Simulation summary

Task: estimate the r²SCAN result for N on As's site in InAl3As4 [P-43m] (an ordered alloy).
Answer: d_min(N–Al), q = -2 1.86 Å and N off-site displacement, q = -2 0.57 Å